Calculated properties

Formula; Space group; Method; Result
triclinic K₄Bi₂O₅; P1̄; r²SCAN; energy separation between the two highest valence bands 0.01 eV
Mg2PtSn; P63/mmc; r²SCAN; "stiffness matrix element C11 175 GPa; stiffness matrix element C12 118 GPa; stiffness matrix element C13 25.5 GPa; stiffness matrix element C33 172 GPa; stiffness matrix element C44 39.5 GPa"
monoclinic Sr₂P₇Cl; C2/c; r2SCAN+rVV10; "density of states effective mass for electrons 5.5 m_0; effective DOS Nc (T = 300 K) 3.3e+20 cm⁻³; energy difference between the first and second conduction bands 0.00 eV; effective mass of holes 3.2 m_0; effective hole mass for density of states calculations 4.5 m_0; effective density of states in the valence band at 300 K 2.4e+20 cm⁻³"
tetragonal C₈H₄CuN₄NiS₄; P4₂/mmc; r2SCAN+rVV10; "lightness in the CIE L*a*b* color space 39; color coordinate a* 6; CIE 1976 b* coordinate -15; CIELAB chroma 16"
Ti₂TlC MAX phase; -; r²SCAN; "lightness in the CIE L*a*b* color space 78; color coordinate a* -1; CIE 1976 b* coordinate 7; CIELAB chroma 7"
Tutton salt Rb₂Cu(SO₄)₂·6H₂O; -; HSE06; calculated energy gap 4.54 eV
GdRh2B2C; I4/mmm; r²SCAN; "relative change in magnetic moment per unit volumetric strain, (dM/M)/(dV/V) 0.04; inverse volume compressibility 211 GPa"
monoclinic Ba₄SnP; C2/c; r²SCAN; "number of electrons in occupied 5p states per Ba atom 6.0; normalized first moment of the occupied Ba 5p projected density of states about EF -14.33 eV; number of electrons in occupied 5s states per Sn atom 1.8; normalized first moment of the occupied Sn 5s projected density of states about EF -6.39 eV; number of electrons in occupied 5p states per Sn atom 4.4; normalized first moment of the occupied Sn 5p projected density of states about EF -0.94 eV"